Computed values

RPBE gives W_6 cluster on the clean TiC(100) surface (lowest form found, unreacted with the surface) (remark: the same calculation in r2SCAN+rVV10 missed its lab check; rests on an intact structure that is metastable against reacting with the surface) a fragmentation energy into adsorbed clusters of 3 and 3 atoms of 3.51 eV.